DD-r²SCAN run on anatase (titanium dioxide), Mg replacing Ti, net spin 2 μB at charge +2 and 1 μB at charge +1 (remark: the same atoms are lower as another defect) finished: configuration coordinate displacement ΔQ for the +2/+1 transition = 2.27 amu^½ Å, largest atomic displacement between the +2 and +1 charge states = 0.17 Å
DFT-r2SCAN run on a-Ga-Zn-O (cation ratio Ga:Zn = 1:5), O atom (bonded to 4 Zn; 3.17 Å from the defect) at an O vacancy holding one H (charge +1; as H on metal; the missing O was bonded to 4 Zn; nearest metals Zn at 1.6 Å, Zn at 2.0 Å, Zn at 2.1 Å, Zn at 2.9 Å and Zn at 3.5 Å) (remark: such values missed their lab check; a learned potential made the glass) finished: ¹⁷O quadrupolar coupling constant C_Q = -2.78 MHz, EFG asymmetry parameter η = 0.37
DFT-HSE06 run on carbon in Fd-3m, defect pair of a substitutional Ge atom and a substitutional Mg atom, in its lowest form at each charge finished: change in defect formation energy at -1.5% volumetric strain under hydrostatic deformation, charge state -1, Fermi level at the VBM = 843 meV, change in defect formation energy at +1.5% volumetric strain under hydrostatic deformation, charge state -1, Fermi level at the VBM = -828 meV, ΔEf at -2% biaxial strain in the (001) plane, lowest-energy defect orientation, q = -1, EF = E_VBM = 1670 meV, ΔEf at +2% biaxial strain in the (001) plane, lowest-energy defect orientation, q = -1, EF = E_VBM = -2284 meV, change in defect formation energy at -1% strain under uniaxial stress along [110] for charge state -1, most favorable orientation, Fermi level at the VBM = 262 meV, change in defect formation energy at +1% strain under uniaxial stress along [110] for charge state -1, most favorable orientation, Fermi level at the VBM = -634 meV
r²SCAN+rVV10 run on a 2-atom Sn cluster on monolayer MoSe2, lowest form found, unreacted with the surface (remark: this method missed its lab check) finished: average adatom–adatom binding energy per atom of the cluster, isolated-adatom reference (positive = attractive) = 0.79 eV, E_detach (one atom to an isolated adatom) = 1.58 eV, E_bind per atom, free-atom reference (positive = stable) = 1.91 eV